trigonal Dy2Rh3In [P-3m1]; r2SCAN; E_f: -0.87 eV/atom
trigonal strontium digermanide (SrGe2) [P-3m1]; r2SCAN; E_f: -0.57 eV/atom